formula; symmetry; system; theory; remark; result; observed
Σ41 (338)[1-10] symmetric tilt grain boundary in bcc Mo; -; -; DFT-r2SCAN; -; min. Mo-Mo interatomic distance, d_min 2.46 Å; -
one added water molecule (whole or as two hydroxyls) in amorphous In-Zn oxide (In:Zn = 1:5); -; at a site beside a void where it rests at charge 0 as two hydroxyls, with O bonded to Zn at 2.03 Å, Zn at 2.07 Å, In at 2.19 Å, and O bonded to Zn at 1.96 Å, Zn at 1.96 Å, Fermi level at the conduction band minimum, against water vapour; DFT-HSE06; "a learned potential made the glass; not checked against measurements, and a related check on crystals missed; without dispersion; one site in one model"; formation energy of the defect in the 0 charge state -1.06 eV; -
amorphous indium gallium zinc oxide with an atomic ratio of In:Ga:Zn = 1:4:1; -; "In atom (neighbours O at 2.07, 2.09, 2.12, 2.19 and 2.20 Å; nearest metal Ga at 3.00 Å; 4.5 Å from the defect) at an O vacancy (charge +1; the missing O was bonded to 3 Ga; nearest metals Ga at 1.7 Å, Ga at 2.1 Å, Ga at 2.4 Å, Ga at 3.4 Å and In at 3.6 Å)"; HSE06 on r2SCAN geometries; "a learned potential made the glass; this form is never the stable one in HSE06"; "atomic s spin population ρs in the PAW sphere 0.002 electrons; p-orbital spin population in the atom's PAW sphere 0.001 electrons; atomic d spin population ρd within the PAW radius 0.001 electrons"; -
gaseous CH3NNH; -; 10 Pa in 100 Pa of N2; unimolecular rate theory on r2SCAN-D4//PBE0-D3(BJ); the same calculation in ωB97M-V missed its lab check on main-group rates; "log10(k_max / s⁻¹) for total one-step unimolecular decomposition at 100 °C, with k_max an upper bound -12.0; log10(k_max / s⁻¹) for total one-step unimolecular decomposition at 200 °C, with k_max an upper bound -6.8; log10(k_max / s⁻¹) for total one-step unimolecular decomposition at 300 °C, with k_max an upper bound -3.5; log10(k_max / s⁻¹) for total one-step unimolecular decomposition at 400 °C, with k_max an upper bound -1.2; lower-limit temperature for total one-step unimolecular decomposition at 0.01 s⁻¹ 360 °C"; -
Si4O5N2 glass; -; reaction Si-N + HF → Si-F + H-N of one molecule with one Si-N bond, one representative 1.71 Å bond, attacked Si coordinated by 1 O and 3 N, leaving N by 3 Si at 113° and 119° to that bond; r2SCAN+rVV10; "this method missed its lab check on reaction energies; a learned potential made the glass; the attacked bond doesn't fully break"; ΔrE relative to the infinitely separated molecule and glass, negative if exoergic 0.29 eV; -
gas-phase reaction Ga(OtBu)3 + H2S → Ga(OtBu)2(SH) + tBuOH; -; -; ωB97M(2)//PBE0-D3(BJ); not checked against measurements; enthalpy of reaction at 298 K -22.5 kJ mol⁻¹; -
wurtzite gallium nitride; No. 186; substitutional Sc on the Ga site, neutral charge state; DFT-HSE06; from a small supercell, whose images affect the defect strongly; "minimum principal value of the onsite force-constant tensor Φii of the scandium atom 18.4 eV/Å²; on-site IFC of Sc (intermediate axis) 21.8 eV/Å²; on-site force constant of Sc along the stiffest direction 21.8 eV/Å²"; -
indium gallium oxide (amorphous, 2 In per 1 Ga); -; "Ga atom (bonded to 5 O; 2.50 Å from the defect) at interstitial H (charge -1; as a hydroxyl; nearest metals In at 2.5 Å, Ga at 2.5 Å, In at 2.6 Å, In at 2.6 Å and In at 2.9 Å)"; LAK on r2SCAN geometries; "such values missed their lab check; a learned potential made the glass; it may ionize in a larger cell; metals trap two of the electrons, and in HSE06 such forms are almost never as stable as charge +1; includes a lasting rearrangement of the glass"; ⁷¹Ga QCC (C_Q) 20.3 MHz; -
reaction Sc(acac)2* + H* → Sc(acac)* + Hacac* on Sc/Si-terminated ScSi(010) (axes c < a < b); -; Hacac: acetylacetone (enol), acac: acetylacetonate; RPBE//rev-vdW-DF2; "this method puts whole depositions too far uphill; the program warned about an electronic state"; ΔE_rxn (species adsorbed separately) 2.48 eV; -
gaseous RuBr2(CO); -; name: dibromo(carbonyl)ruthenium; ωB97M-V//ωB97X-D3(BJ); "not checked against measurements; a ground state's spin is unsure"; AIE 9.07 eV; -
o-RuScSi; -; -; RPBE; not checked against measurements; "(ħω_p,a)² 5.36 eV²; (ħω_p,b)² 15.1 eV²; c-axis Drude plasma energy squared 9.93 eV²"; -
the reaction SiF3I* → SiF3* + I* on Ni/Si-terminated NiSi(111); -; -; harmonic transition-state theory on r2SCAN+rVV10//rev-vdW-DF2; the same calculation in rev-vdW-DF2 missed its lab check on barriers; "decadic logarithm of the forward rate coefficient in s⁻¹ at 200 °C 8.6; decadic logarithm of the forward rate coefficient in s⁻¹ at 300 °C 9.2; decadic logarithm of the forward rate coefficient in s⁻¹ at 400 °C 9.7; log10 of the reverse rate coefficient in s⁻¹ per surface site at 300 °C, for unit coverages of the reacting species -5.4; log10 of the reaction probability per gas-surface collision at 300 °C -3.5"; -
melt-quenched amorphous InGaZnO4 (quench rate 3 K/ps); -; O atom (bonded to 1 In and 2 Ga at 1.84 to 2.15 Å), defect-free, melt-quenched sample 5; HSE06 on r2SCAN geometries; "such values missed their lab check; a learned potential made the glass"; electric quadrupole coupling constant C_Q of the O-17 nucleus 2.12 MHz; -
monoclinic tantalum pentoxide; No. 12; -; r2SCAN+rVV10//rev-vdW-DF2; "not checked against measurements; has imaginary modes"; formation energy per atom -3.10 eV/atom; Ta2O5 (β): formation enthalpy = -489 kcal/mol (powder, 298.15 K, combustion bomb calorimetry)
O interstitial near the amorphous Al2O3/amorphous InGa3Zn2O8 interface; -; 0.9 Å into the amorphous InGa3Zn2O8 from interface 2, bonded to 1 Al + 1 In + 1 O at charge +2, bonded to 1 Ga + 1 In + 1 Zn at charge -2; HISS; "one site in one model; a metastable level in HSE06; includes a wider rearrangement of the stack; the defect moves or rebonds away from this site; not converged with the cell's size; its depth differs with its charge; the same calculation in HSE06 missed its lab check"; -1/-2 CTL referenced to the VBM of amorphous InGa3Zn2O8 1.40 eV; -
reaction Ti(N(CH3)2)* + H* → Ti* + HN(CH3)2* on Si-terminated C54-TiSi2(111); -; -; optB88-vdW//rev-vdW-DF2; this method puts whole depositions too far uphill; ΔE_rxn (species adsorbed separately) 0.71 eV; -
Ru2Al3; I4/mmm; averaged over orientations, single crystal with fully diffuse surfaces; PBEsol + a Boltzmann size-effect model; "not checked against measurements; its bulk resistivity comes from a calculation that missed its lab check"; "electrical resistivity at T = 295 K for a square cross-section interconnect line with 5 nm width 52.7 μΩ·cm; electrical resistivity at T = 295 K for a square cross-section interconnect line with 10 nm width 32.5 μΩ·cm; electrical resistivity at T = 295 K for a square cross-section interconnect line with 20 nm width 22.1 μΩ·cm; electrical resistivity at T = 295 K for a square cross-section interconnect line with 50 nm width 15.8 μΩ·cm"; -
lone cobalt (Co) atom on free-standing monolayer hexagonal BN with a single B vacancy whose 3 surrounding atoms are O-substituted; -; -; RPBE on r2SCAN+rVV10 geometries; "not checked against measurements; assumes that the spin changes freely"; energy barrier for passing through the monolayer from the landing site 1.45 eV; -
tetragonal molybdenum disilicide; No. 139; migration of the W interstitial; RPBE on r2SCAN geometries; "not checked against measurements; may not be converged with the cell's size"; formation energy of the highest transition state for W migration, referenced to bulk W 8.85 eV; -
hydroxylated (-111) face of monoclinic-phase ZrO2 bearing 4.5 bridging OH groups per square nanometer; -; "surface O atom (bonded to H and Zr, and to Si of the adsorbate; donating an H bond to I; 0.7 Å above the adsorbate-free surface's top heavy atom) beside reacted SiH2I2 (split into SiH2 (on O and Zr), I (on Zr) and I (with no bond to the surface)), areal coverage of 0.75 per square nanometer"; r2SCAN+rVV10; other products may be lower; "r(O-H) 1.01 Å; r(O-Zr) 2.37 Å; length of the O-Si bond to the adsorbed species 1.66 Å; d(H···I) of the donated H-bond 2.36 Å"; -
the gas-phase oxygen transfer MoI4 + N2O → MoOI4 + N2; -; -; transition-state theory with Eckart tunneling on ωB97M-V//ωB97X-D3(BJ); "this method missed its lab check on rates; spin-contaminated; needs a change of spin, so may be far slower; a path in another spin may be far faster"; "log10 of the singlet-channel reaction efficiency k/k_coll at 100 °C in the high-pressure limit -24.5; log10 of the singlet-channel reaction efficiency k/k_coll at 200 °C in the high-pressure limit -20.4; log10 of the singlet-channel reaction efficiency k/k_coll at 300 °C in the high-pressure limit -17.5; log10 of the singlet-channel reaction efficiency k/k_coll at 400 °C in the high-pressure limit -15.4"; -
monoclinic (P21/c) Hf0.5Zr0.5O2 with uncompensated vacancies on 3.12% of the O sites; -; clamped to the polar phase's (111) plane at +2% biaxial strain, in its own lowest orientation, one quasi-random Hf16Zr16O62 cell; DFT-PBEsol; not checked against measurements; "mean static dielectric constant at fixed strain 21.0; static permittivity normal to the film at fixed strain, with its long axis at about 55° to the film's normal, its twofold axis at about 55° to the film's normal and the normal within its obtuse angle 21.6; mean electronic dielectric constant 5.83; smallest principal component of the clamped static dielectric tensor 17.9; intermediate principal clamped static permittivity ε^S 22.0; largest principal static dielectric constant at fixed strain 23.0"; -
gallium arsenide; No. 216; ordered alloy with silicon at a site fraction x = 1/8 on the gallium sublattice, cell formula Ga7SiAs8, SG F-43m, charge 0, tensile axis [111], other σij = 0; DFT-r2SCAN; -; "transverse strain along [1-10] at 1% tensile strain -0.3 %; transverse strain along [1-10] at 2.5% tensile strain -0.6 %; transverse strain along [1-10] at 5% tensile strain -1.1 %; transverse strain along [1-10] at 7.5% tensile strain -1.5 %; transverse strain along [1-10] at 10% tensile strain -1.8 %; transverse strain along [1-10] at 12.5% tensile strain -2.0 %"; -
alpha-germanium; -; substitutional N atom, 1×10²⁰ cm⁻³ of defects in the -1 charge state, neglecting phonon-carrier scattering; PBEsol (partly with r2SCAN force constants) + T-matrix and Boltzmann transport; "the same calculation in r2SCAN missed its lab check on dopants that give free carriers; from a small supercell, whose images affect the defect strongly; the host's gap nearly or wholly closes in this functional; the force constants are rough"; "mean phonon-defect scattering rate τ⁻¹ at 0.5 THz from the mass perturbation VM alone 0.0088 ns⁻¹; mean phonon-defect scattering rate τ⁻¹ at 1 THz from the mass perturbation VM alone 0.15 ns⁻¹; mean phonon-defect scattering rate τ⁻¹ at 1.5 THz from the mass perturbation VM alone 0.99 ns⁻¹; mean phonon-defect scattering rate τ⁻¹ at 2 THz from the mass perturbation VM alone 5.7 ns⁻¹; mean phonon-defect scattering rate τ⁻¹ at 3 THz from the mass perturbation VM alone 30 ns⁻¹; mean phonon-defect scattering rate τ⁻¹ at 4 THz from the mass perturbation VM alone 7.5 ns⁻¹"; -
splitting of chemisorbed CH3 into adsorbed CH2 and a hydrogen adatom on Al-terminated Al3Ti(110); -; -; rev-vdW-DF2; this method missed its lab check; forward activation barrier from the adsorbed reactant 0.98 eV; -
ring species cyclo[CH(SiCl2)CHCHCHCH] adsorbed on Si-terminated IrSi(011), axes ordered b < a < c; -; -; optB88-vdW//rev-vdW-DF2; the same calculation in rev-vdW-DF2 missed its lab check; formation energy relative to HCl(g), SiH4(g), CH4(g) and H2(g) 1.39 eV; -
NH2* on Si-terminated PtSi(011) (axis setting b < a < c); -; slab area 1.58 × 10⁻¹⁴ cm² per cell; rev-vdW-DF2; "not checked against measurements; the surface itself rearranges; at best metastable in rev-vdW-DF2; may be far too high, as forms that rebuild the surface were set aside"; "mean formation energy per adsorbate at 12.7 per nm², against NH3(g) and H2(g) -0.13 eV; mean formation energy per adsorbate at 13.3 per nm², against NH3(g) and H2(g) 0.07 eV"; -
amorphous SiO2 with 4.1 OH per nm²; -; etch step (*O)3SiF + HCOOH(g) → (*O)2SiF(OCHO) + *OH (HCOOH breaking the Si-O back bond), at the Si that starts bonded to F at 1.59, O at 1.60, O at 1.61 and O at 1.63 Å, whose 1.63 Å bond breaks, 1.45 nm² cell; transition-state theory on HSE06-D3(BJ)//r2SCAN+rVV10 with a ωB97M-V cluster correction; "r2SCAN+rVV10 missed its lab check on barriers; one patch of a glass that a learned potential made; one site of one small amorphous model; the reference surface relaxed to a lower form; the surface is metastable, as it has a lower form"; "log base 10 of the number of barrier crossings per second per open site from the gas at 250 °C and 1 Torr -4.4; log base 10 of the number of barrier crossings per second per open site from the gas at 600 °C and 1 Torr -2.4; log10 of the elementary-step rate constant in s⁻¹ from the adsorbed state at T = 25 °C -8.7; log10 of the elementary-step rate constant in s⁻¹ from the adsorbed state at T = 250 °C 0.0; log10 of the elementary-step rate constant in s⁻¹ from the adsorbed state at T = 600 °C 4.6"; -
gas-phase ligand exchange between Mo(N(CH3)2)4 and SiH4 yielding Mo(N(CH3)2)3(SiH3) and HN(CH3)2; -; -; r2SCAN-D4//ωB97X-D3(BJ); not checked against measurements; 298 K activation enthalpy for the triplet channel measured from the separated-reactant asymptote 116.9 kJ mol⁻¹; -
gaseous tetraethoxotitanium (Ti(OEt)4); -; "C atom (bonded to 2 H, O and C; one of 4 alike), molecule in vacuo"; RPBE ΔSCF on r2SCAN+rVV10 geometries; -; "carbon 1s ionisation energy referred to the vacuum level and calibrated against one measured line 291.70 eV; C 1s CLS relative to C coordinated to 4 H in an isolated CH4 molecule 0.86 eV"; -
germanium–tungsten neutral-atom pair in isolation; -; unrestricted formalism, lowest electronic state obtained; scalar-relativistic r2SCAN; -; "excess of α over β electrons at an interatomic distance of 0.8 Å 0.00; excess of α over β electrons at an interatomic distance of 0.9 Å 0.00; excess of α over β electrons at an interatomic distance of 1 Å 0.00; excess of α over β electrons at an interatomic distance of 1.1 Å 2; excess of α over β electrons at an interatomic distance of 1.2 Å 2; excess of α over β electrons at an interatomic distance of 1.4 Å 4"; -
cubic MgO (100) slab model (rock salt, Fm-3m, 8 cation layers, no substrate); -; 2×2 supercell, 1 H2O adsorbed on each surface per 35 Å² cell; LDA on r2SCAN+rVV10 geometries; "not checked against measurements; sensitive to the arrangement of H"; absolute vacuum-level difference between the two surfaces 0.00 eV; -